crystal; symmetry; method; theoretical band-gap energy [eV]
Pt3Ag2; Cmc21, orthorhombic; r²SCAN; 0.00
tetragonal potassium niobium oxide; -; r2SCAN+rVV10; 2.00